DFT results

HSE06@PBE predicts that α-BaSnP₂O₈ (uniaxial strain ε = +1.6% along [001]) has a theoretical band gap of 5.84 eV. When unstrained BaSnP2O8 (C2/m) is measured, the optical gap is 3.65 eV (UV absorption edge, UV-Vis absorption).